Computed values

C10H24CoN2O16S2 (P-1) / r²SCAN+U+rVV10 / 2p-projected electron count per N site in the occupied bands 3.3 / VBM-referenced center of mass of the occupied N 2p partial DOS -6.22 eV / 1s-projected electron count per H site in the occupied bands 0.4 / VBM-referenced center of mass of the occupied H 1s partial DOS -6.97 eV / 3d-projected electron count per Co site in the occupied bands 7.2 / VBM-referenced center of mass of the occupied Co 3d partial DOS -2.03 eV
CeBaNa2F8 (I-4m2) / r²SCAN / 5p-projected electron count per Ba site in the occupied bands 5.9 / VBM-referenced center of mass of the occupied Ba 5p partial DOS -8.00 eV / 5d-projected electron count per Ce site in the occupied bands 1.1 / VBM-referenced center of mass of the occupied Ce 5d partial DOS -2.18 eV / 4f-projected electron count per Ce site in the occupied bands 0.8 / VBM-referenced center of mass of the occupied Ce 4f partial DOS -1.07 eV